First-principles data

NaMg4Te4I (P213, no. 198) by r2SCAN+rVV10 → net moment 0.00 μB/atom
IrMoO6 (P21/c) by DFT (r2SCAN) → density 6.27 g/cm³, energy above competing phases 123 meV/atom, cohesive energy 5.00 eV/atom, states at Fermi level 0.15 per eV per atom
NaMoAs2 (P-6m2, no. 187) by r2SCAN+rVV10 → volume 18.9 Å³/atom
LaCeSn6 (Fm-3m, no. 225) by DFT (r2SCAN) → volume 27.0 Å³/atom
PtCu7 (Fm-3m) by DFT (r2SCAN) → density 11.04 g/cm³, energy above competing phases -7 meV/atom, cohesive energy 4.21 eV/atom, states at Fermi level 0.24 per eV per atom
Rb8H3S (R-3m) by r2SCAN+rVV10 → barrier to sliding 0.24 meV/Å², barrier to sliding, at the harder gap if there are two 0.24 meV/Å²
BaFeSi3O9 (Cc) by r2SCAN+U → net moment 0.29 μB/atom
KSrY(BO3)2 (R3m, no. 160) by hybrid DFT (HSE06) → calculated band gap 5.38 eV
Sc4Hf3O12 (P-1), (111) surface, slab: large by the study of adsorption in HSE06 (starting from r2SCAN's structures) → adsorption energy of OH by HSE06 1.98 eV
Nd3YSe6 (R3, no. 146) by DFT (r2SCAN) → bulk modulus 59 GPa
Hf7B10N2 (P-3m1, no. 164) by DFT (r2SCAN) (remark: the magnetic order is undecided) → net moment 0.02 μB/atom
spinel nickel germanate by r2SCAN+U → density 6.03 g/cm³, energy above competing phases -49 meV/atom
corundum-type vanadium trioxide by r2SCANh (remark: the magnetic order is undecided) → largest atomic moment 1.45 μB, magnetisation 0.00 T, lead of parallel spins over the best other order -29.3 meV per magnetic atom; vs experiment: ordered moment = 1.2 μB (for V)
Ca3Bi4Cr2O19 (R-3, no. 148) by r2SCAN+rVV10 → shear modulus 25 GPa, Young's modulus 65 GPa
Sc2Te2Se (C2/c, no. 15) by hybrid DFT (HSE06) → calculated least direct gap 1.17 eV, calculated band gap with spin-orbit coupling 0.92 eV
GaAsSe (Pnma, no. 62) by DFT (r2SCAN) → energy of formation -0.50 eV/atom
(001)-oriented TaReO6 surface (P4/n, no. 85) by r2SCAN+rVV10 → semilocal ionisation energy 7.77 eV, semilocal electron affinity 6.49 eV
CoPd (P4/nmm), (001) surface by DFT (r2SCAN) → surface energy 1.63 J/m2
Cs3TaO3(O2) (Cm, no. 8) by DFT (r2SCAN) → energy of formation -2.12 eV/atom
HfTi14Sn4TcO40 (P-1) by DFT (r2SCAN) → largest atomic moment 1.69 μB, magnetisation 0.00 T, lead of parallel spins over the best other order -4 meV per magnetic atom
kusachiite (copper bismuthate), face: (1 0 0), rich: Bi by r2SCAN+rVV10 → surface energy of the lowest termination of (100) at the Bi-rich limit 0.83 J/m²
Ba6In2O8(O2) (I4/m, no. 87) by DFT (r2SCAN) → bulk modulus 60 GPa
Nb3GaAl8 (Immm) by DFT-PBEsol → mean energy of a set of vacancies 1.88 eV
CdGa4Sb4Se (R3m, no. 160) by r2SCAN+rVV10 → volume 28.4 Å³/atom